DFT results

PCl<sub>3</sub> adsorbed on hydroxylated m-HfO<sub>2</sub>(-111), 2.3 terminal + 2.3 bridging OH nm⁻², undissociated, 0.76 molecules/nm² by RPBE-D3//r2SCAN+rVV10 (remark: not checked against measurements; at best metastable, as a reacted form is lower in r2SCAN+rVV10) => adsorption energy (negative if bound) -0.62 eV
MeSH adsorbed on Si(100)-(2×1), with one H on each dimer atom, undissociated, 0.85 molecules/nm² by HSE06-D3//r2SCAN+rVV10 (remark: not checked against measurements) => adsorption energy (negative if bound) -0.34 eV